Calculated properties

LAK on r2SCAN geometries predicts that an O atom (of a hydroxyl; neighbours Zn at 1.99 Å (which has 4 O), Zn at 2.13 Å (4 O), Zn at 2.16 Å (5 O); H at 0.987 Å; 0.99 Å from the defect) at interstitial H (charge +1; as a hydroxyl; nearest metals Zn at 2.3 Å, Zn at 2.5 Å, Zn at 2.5 Å, Zn at 2.6 Å and Ga at 2.8 Å) in a-In–Ga–Zn–O with cation ratio In:Ga:Zn = 2:1:3 (remark: such values missed their lab check; a learned potential made the glass) has a quadrupole coupling C_Q of ¹⁷O of -4.92 MHz and a field-gradient asymmetry η of 0.49.
transition-state theory with Eckart tunneling on r2SCAN-D4//ωB97X-D3(BJ) gives the gas-phase insertion Pt(MeCp)(CH3)3 + GeH2 → Pt(GeH2CH3)(MeCp)(CH3)2 (remark: the same calculation in ωB97M-V missed its lab check on rates; part of the path wasn't followed, so the barrier may be higher; overstated, as the saddle lies below the reactants; may be far slower at low pressure) a log10 of the rate constant in cm³ molecule⁻¹ s⁻¹ (100 °C, high-pressure limit) of -9.6, a log10 of the rate constant in cm³ molecule⁻¹ s⁻¹ (200 °C, high-pressure limit) of -9.8, a log10 of the rate constant in cm³ molecule⁻¹ s⁻¹ (300 °C, high-pressure limit) of -10.3 and a log10 of the rate constant in cm³ molecule⁻¹ s⁻¹ (400 °C, high-pressure limit) of -10.7.
PBEsol on r2SCAN+rVV10 geometries predicts that a perovskite SrZrO₃/BaZrO₃ (111) superlattice (1 and 1 cation planes in turn, stress-free, space group Pmn21, pseudocubic axes a ≤ b ≤ c) (remark: not checked against measurements) has a mean Born effective charge of Zr along a of 6.03 e, a mean Born effective charge of Zr along b of 6.00 e, a mean Born effective charge of Zr along c of 6.00 e, a mean Born effective charge of O along a of -2.86 e, a mean Born effective charge of O along b of -2.88 e and a mean Born effective charge of O along c of -2.88 e.
HSE06 predicts that a substitutional silicon impurity at the boron site (Si_B) in h-BN (spin magnetic moments of 0 and 1 μB in charge states +1 and 0, respectively) (remark: such energies were too low in their lab check) has a vertical photoionization energy (electron release from charge 0) of 3.90 eV and a vertical emission energy if radiative (hole capture at charge 0) of 1.64 eV.
r2SCAN+rVV10 on rev-vdW-DF2 geometries predicts that an ordered monolayer of the silanetriol C8H20O3Si (O-H* + R-Si(OH)3 → O-Si(OH)2R* + H2O, R = octyl) on hydroxylated monoclinic-phase ZrO₂ (1̄11), bridging OH density 4.5 per nm² (remark: this kind of calculation missed its lab check; the silanes aren't cross-linked; at one density or more, includes a rearrangement of the surface; at one density or more, protons moved, so the layer isn't quite the equation's product) has a packing density with the lowest energy per molecule (out of 2.25 and 4.51) of 2.25 molecules/nm².
r2SCAN+rVV10 predicts that a freestanding ZrO₂ membrane with (100) faces and 6 cation layers, derived from the polar oIII polymorph (Pca2_1) (polar c axis, 1×2 surface cell (51 Å²), unpassivated, 1 Be_Zr + 1 V_O per cell, Be in the surface cation layer) (remark: not checked against measurements; the k-mesh can miss a band edge) has an ionisation energy (face near the dopants) of 7.44 eV, an ionisation energy (far face) of 7.36 eV, an electron affinity (face near the dopants) of 3.64 eV, an electron affinity (far face) of 3.56 eV and a calculated band gap (counting any surface states) of 3.80 eV.
HSE06 on r2SCAN geometries predicts that an O atom (bonded to 2 In and 2 Zn; to 3 In and 1 Zn without the defect; 2.53 Å from the defect) at an O vacancy with one H 3.3 Å away (charge -1; as H on metal; the missing O was bonded to 3 In and 1 Zn; the metals nearest to the vacant site are In at 1.7 Å, In at 2.1 Å, In at 2.5 Å, In at 2.7 Å and Zn at 3.7 Å) in a-In–Ga–Zn–O with cation ratio In:Ga:Zn = 3:1:2 (remark: such values missed their lab check; a learned potential made the glass; it may ionize in a larger cell; metals trap two of the electrons, and in HSE06 such forms are almost never as stable as charge +1) has a quadrupole coupling C_Q of ¹⁷O of 2.90 MHz.
r2SCAN gives an O atom (bonded to 1 In and 2 Ga; 3.17 Å from the defect) at interstitial H (charge +1; as a hydroxyl; nearest metals Ga at 2.4 Å, Ga at 2.5 Å, Ga at 2.6 Å, In at 2.8 Å and Ga at 2.8 Å) in amorphous In-Ga oxide (In:Ga = 1:5) (remark: such values missed their lab check; a learned potential made the glass) a quadrupole coupling C_Q of ¹⁷O of 5.25 MHz and a field-gradient asymmetry η of 0.48.